Within r²SCAN, a vacant O site with 2 N occupying 2 adjacent O sites, near the amorphous Al2O3/amorphous InGaZnO4 interface (distance from interface 2 into the amorphous Al2O3: 0.4 Å) (remark: one site in one model; a nearby site is lower; a lower state of another sort isn't counted; includes a wider rearrangement of the stack; an unsure charge correction; the same calculation in HSE06 missed its lab check) is found to have an Et − Ev (+4/+3), a-InGaZnO4 of 1.13 eV.
near-interface oxygen vacancy in a-SiO2/a-InGaZnO4 (distance from interface 1 into the amorphous InGaZnO4: 1.3 Å) was studied in r²SCAN (remark: one site in one model; one charge is only metastable; the glass itself may hold the carrier; a lower structure may be missing; the same calculation in HSE06 missed its lab check), where its Et − Ev (+2/0), a-InGaZnO4 equals 1.86 eV.